Calculations on the (101) face of LaNiGe (space group Pnma, no. 62) (ISPIN = 1) with DFT (r2SCAN) yield a surface energy of 0.75 J/m^2.

With DFT (r2SCAN), we obtain for Ba2ScRh3 (space group R-3m, no. 166) a V/N of 22.1 A^3/atom.

With DFT (PBE), we obtain for Sr2W6P9 (space group P-62m, no. 189) (ISPIN = 1) a ΔE_f of -0.53 eV atom⁻¹.

With DFT (r2SCAN), we obtain for TiCuAl3 (space group P4/mmm) a net spin moment of 0.00 μB per atom.